crystal, symmetry, functional, shear modulus [GPa], elastic modulus (E) [GPa]
Sc6AsSe3, #11, r2SCAN, 37, 96
Rh2CdSi, #123, r2SCAN, 76, 200